Computed values

Calculations on triclinic CoNi7Pt4 [P-1] with r²SCAN yield a ⟨V_Bader⟩(Co) of 10.1 Å^3, a ⟨V_Bader⟩(Ni) of 10.4 Å^3 and a ⟨V_Bader⟩(Pt) of 16.4 Å^3.
With r²SCAN, we obtain for cubic YAg3 [Pm-3n] an average interband ε₂ between 800 and 2500 nm of 23.